CaCu5-type Ni5La, (10-11) surface, a half-occupied layer of Ni termination above Ni and LaNi2 by r2SCAN → work function Φ 3.92 eV [lab value: Ni5La (phase not stated): work function = 3.47 eV (1200 to 1450 K, thermionic, at maximum emission current, thermionic emission)]
orthorhombic Sn4Ag4Ho3 (Immm, No. 71), (001) surface, a half-occupied layer of Ho termination above 2 Ag by r2SCAN → work function Φ 3.69 eV
Ni8Ir (I4/mmm), (100) surface, ending in 3 Ni over Ni2Ir by r2SCAN → work function Φ 4.46 eV
monoclinic Sc4GeAs2Se (P2/m, No. 10), (001) surface, a half-occupied layer of AsSe termination above 2 Sc by r2SCAN → work function Φ 5.28 eV
Ag2ZnSnTe3S (Cm), (010) surface, ending in half a plane of Ag over Te by r2SCAN+rVV10 → work function Φ 5.49 eV
LaAu3Ge (Cm), (10-1) surface, ending in Au over 2 Au by r2SCAN → work function Φ 3.86 eV
AgInTeSe (R3m), (10-11) surface, ending in half a plane of Te over In by r2SCAN+rVV10 → work function Φ 4.43 eV
Nb6SbTe (Pm-3), (100) surface, ending in half a plane of Nb2Te over Nb by r2SCAN → work function Φ 3.77 eV
monoclinic ZnCu2GeTe3S (Cm, No. 8), (10-1) surface, Cu2Zn termination above Te by r2SCAN+rVV10 → work function Φ 5.18 eV
ScMg2Ag (F-43m), (100) surface, ending in half a plane of ScMg over MgAg by r2SCAN → work function Φ 3.33 eV
WC-type MoC, (10-10) surface, C termination above Mo by r2SCAN → work function Φ 5.35 eV [lab value: MoC (phase not stated): work function = 3.8 eV]
trigonal Sc10Ge6C (P-31m, No. 162), (10-11) surface, Ge termination above Sc and Sc by r2SCAN → work function Φ 4.06 eV
marcasite-type CuSe2, (101) surface, Se termination above Cu by r2SCAN → work function Φ 5.25 eV
cubic ZnNi4Zr (F-43m, No. 216), (100) surface, Zn termination above 2 Ni by r2SCAN → work function Φ 4.65 eV
tetragonal Zn4ZrSc5 (P4/mmm, No. 123), (001) surface, Zr termination above Sc by r2SCAN → work function Φ 3.32 eV
orthorhombic Ti2YO5 (Pmmn, No. 59), (021) surface, O (out of TiO) termination above O, Ti (out of TiO) and O by r2SCAN → work function Φ 4.72 eV
BaNi2Si2 (Cmcm), (111) surface, ending in Si over Ni by r2SCAN → work function Φ 4.33 eV
BiPdSe (P213), (111) surface, ending in 3 Se over 3 Bi by r2SCAN → work function Φ 5.33 eV
PuIn3 (Pm-3m), (110) surface, ending in half a plane of PuIn over 2 In by r2SCAN → work function Φ 3.39 eV
Zr2CO (C2/c), (110) surface, ending in ZrO over O by r2SCAN → work function Φ 3.25 eV
orthorhombic V5B6 (Cmmm, No. 65), (001) surface, V3B2 termination above V2B4 by r2SCAN → work function Φ 4.36 eV
tetragonal CuFeSb (P4/nmm, No. 129), (101) surface, Cu termination above Fe by r2SCAN → work function Φ 4.11 eV
monoclinic Mo3W4V4 (C2/m, No. 12), (010) surface, Mo3W4V4 termination above Mo3W4V4 by r2SCAN → work function Φ 4.72 eV
orthorhombic Fe2CuSr3O8 (Pmmm, No. 47), (001) surface, SrO termination above FeO2 by r2SCAN → work function Φ 2.91 eV